First-principles data

- amorphous HfO2 with a surface fluorine density of 6.7 nm⁻², surface Hf atom (bonded to 5 O and F, and to Cl of the adsorbate; 3.4 Å below the adsorbate-free surface's top heavy atom) beside intact adsorbed ZrCl4, surface coverage 0.84 nm⁻²: HSE06 ΔSCF on r2SCAN+rVV10 geometries (remark: its lab check passed, but had no case like this; one small patch, and a learned potential made the glass; the surface is metastable, as it has a lower form; a bond of the surface opens; less sure for a transition metal in a compound) core-level Hf 4f7/2 binding-energy shift (relative to the substrate's own line) 0.61 eV